Simulation summary

We ran GGA-PBEsol on bcc W Σ5 (310)[001] symmetrical tilt grain boundary with S impurity (one solute atom per 0.79 nm²) (remark: only its sign in r2SCAN was checked against measurements) and found that its Rice-Wang embrittlement energy per solute atom, signed negative for embrittlers and positive for cohesion enhancers, solute at its lowest-energy site on either fracture surface is -2.67 eV.
When fcc Cu symmetric tilt Σ5 (210)/[001] GB with Re solute (one solute atom per 0.86 nm²) is calculated with RPBE (remark: only its sign in r2SCAN was checked against measurements), the Rice-Wang embrittlement energy per solute atom, signed negative for embrittlers and positive for cohesion enhancers, solute at its lowest-energy site on either fracture surface is -0.30 eV.
When C at the coincidence interface of Cu(111) with C-terminated 3C-SiC(-1-1-1) (one solute atom per 0.72 nm², matched at 13:9 surface cells, rotated by 13.9°, SiC strained by -1.4% and -1.4%) is calculated with r2SCAN meta-GGA (remark: this method missed its lab check; an idealized interface, with no sites tried inside the SiC; includes a transfer of charge that parted faces wouldn't have), the Rice-Wang ΔW<sub>sep</sub> per solute, solute retained on the cleaved SiC surface (< 0 embrittling) is -0.34 eV and the ΔW<sub>sep</sub> (solute on the SiC fracture surface) is -0.08 J/m².
We ran GGA-PBEsol on the Sb-doped (10-11)[1-210] symmetric tilt GB in hcp Ru (one solute atom per 0.66 nm²) (remark: only its sign in r2SCAN was checked against measurements) and found that its Δ(2γ_int) per solute atom in the Rice-Wang model, solute in the as-cleaved position (negative = embrittling) is -2.69 eV.
When Mo occupying a Co site at the coincidence-site-lattice Σ5 (310)[001] symmetric tilt boundary in fluorite CoSi<sub>2</sub> (one solute atom per 0.89 nm²) is calculated with r2SCAN meta-GGA (remark: not checked against measurements; a lower, rearranged form isn't counted; the host has moments that may be an artifact; the fracture surfaces are metastable), the Rice-Wang embrittlement energy per solute atom, signed negative for embrittlers and positive for cohesion enhancers, solute at its lowest-energy site on either fracture surface is -0.36 eV, the solute-induced change in work of separation, with the solute at its most stable site on either fracture surface is -0.06 J/m² and the free-surface segregation energy from its most stable form, off the lattice sites beside an empty Co site, in bulk CoSi2 (negative if bound) (solute at its most stable site on either fracture surface) is -2.50 eV.